Simulation summary

According to r2SCAN meta-GGA, the (010) surface of Li2Mn2GeO5 [Imm2] has an IP of 4.6 eV. According to r2SCAN meta-GGA, the Ca2C2Te (111) surface [C2/m] has an IP of 4.7 eV. At the r2SCAN meta-GGA level, the Bi2AlNaCs2 (010) surface [Ibam] shows an IP of 2.0 eV. At the r2SCAN meta-GGA level, the FeCuCa2O3S (102) surface [P4/nmm] shows an IP of 3.2 eV. At the r2SCAN meta-GGA level, the MnAg2CO2F5 (001) surface [P-1] shows an IP of 5.9 eV. At the r2SCAN meta-GGA level, the (010) surface of Be3Al6GeSi2N12 [Pc] shows an IP of 5.7 eV. According to r2SCAN meta-GGA, the (010) surface of CsNa3S10 [P21/c] has an IP of 4.7 eV. At the r2SCAN meta-GGA level, the (10-10) facet of iron mononitride (FeN) [P6_3mc] shows an IP of 4.2 eV. At the r2SCAN meta-GGA level, the (0001) surface of SrNi4O8 [R-3m] shows an IP of 2.2 eV. According to r²SCAN+rVV10, the Au3CuTeSe (11-20) surface [R3m] has an IP of 5.6 eV. According to r2SCAN meta-GGA, the (0001) surface of NiCrO3 [R-3] has an IP of 4.8 eV. At the r²SCAN+rVV10 level, the Bi3PtSr3Fr5 (010) surface [Pmn2_1] shows an IP of 2.5 eV. According to r2SCAN meta-GGA, the Ag5B2F12 (001) surface [P-1] has an IP of 7.0 eV. At the r2SCAN meta-GGA level, the (111) surface of PtGeF6 [Fm-3m] shows an IP of 8.0 eV. According to r2SCAN meta-GGA, the defect chalcopyrite zinc aluminum selenide (100) surface has an IP of 6.1 eV. At the r2SCAN meta-GGA level, the (01-11) surface of α-quartz SiO2 [P3221] shows an IP of 8.3 eV. When SiO2 (amorphous) is measured, the ionisation energy is 9.4 eV. According to r²SCAN+rVV10, the (110) surface of cubic BAs [F-43m] has an IP of 5.3 eV. According to r²SCAN+rVV10, the PrK2Cl5 (011) surface [Pnma] (remark: 4f levels left out) has an IP of 6.9 eV. According to r2SCAN meta-GGA, the delafossite ScAgO2 (01-12) surface [R-3m] has an IP of 5.4 eV. According to r2SCAN meta-GGA, the IrGa2O6 (10-11) surface [P321] has an IP of 6.9 eV. At the r²SCAN+U+rVV10 level, the MnCs4Cl6 (11-20) surface [R-3c] shows an IP of 5.1 eV. At the r²SCAN+rVV10 level, the Zr5P10O28F14 (100) surface [C2/m] shows an IP of 8.2 eV. At the r2SCAN meta-GGA level, the HfPdF6 (01-12) surface [R-3] shows an IP of 8.3 eV. According to r²SCAN+rVV10, the Mo4MnCoNiB7N7SeS7Cl6 (0001) surface [P-3] has an IP of 5.9 eV.